Formula & Symmetry & Functional & Computed Eg^dir [eV] \\
\hline
CsCaLaI6 & P312, trigonal & DSH & 6.152 \\